formula, space group, theory, result
HfNbSnS6, R3, HSE06+D3(BJ), calculated VBM–CBM gap 0.0 eV
ScPdAg, I4mm, PBEsol, lowest optical-branch frequency at the BZ center (negative for an imaginary mode) 127.5 1/cm; phonon-limited in-plane resistivity ρab at room temperature 16.38 μΩ cm; c-axis electron-phonon resistivity at room temperature 15.53 μΩ cm; dimensionless electron–phonon coupling λel-ph 0.270; electron MFP at room temperature 8.103 nm
Ti2W3N5, P-6m2, optB88-vdW, calculated VBM–CBM gap 0.0 eV
In6As2PSb3, C2/m, HSE06, calculated VBM–CBM gap 0.0 eV